Calculated properties

Formula, Theory, Remark, Nearest-neighbour distance to W at the saddle point for the most facile hop [angstrom], Vertical distance above the clean surface's outermost atom at the saddle of the minimum-barrier hop [angstrom], Bader charge at the transition state of the lowest-barrier hop [e], Size of the adatom's Hirshfeld spin moment at the activated state of the easiest hop [Bohr magnetons]
a single Ru adatom on W(110) with Pd in a quarter of its top layer, r2SCAN+rVV10, a lower site may have been missed; the added element's arrangement is assumed, 2.22, 1.77, -0.34, 0.00